Simulation summary

AuAl₂ (space group Fm3̄m), V_Al–S complex, 4 Au and 6 Al around the sulfur atom
functional: r2SCAN
smallest ħω of the three localized S modes in a rigid host lattice: 21 meV
S LVM energy (middle of 3 modes, fixed host): 21 meV
highest vibrational mode energy ħω of S (host atoms fixed): 21 meV

Mo₂C (space group Pbcn), V_C–S complex, S at a site neighboring 6 Mo
functional: r2SCAN
smallest ħω of the three localized S modes in a rigid host lattice: 46 meV
S LVM energy (middle of 3 modes, fixed host): 55 meV
highest vibrational mode energy ħω of S (host atoms fixed): 55 meV